Within HSE06, the point defect O_i in C-type Y2O3 (charge +1, spin 1/2, about C1 symmetry, nucleus: Y with 6 O at 2.16 to 2.32 Å, 2.29 Å from the atom with the most spin) (remark: the isotropic part lacks core polarization) is found to have an isotropic part of the ⁸⁹Y hyperfine tensor of 4.12 MHz and a ⁸⁹Y dipolar hyperfine coupling constant T (A∥ = A_iso + 2T) of 0.11 MHz.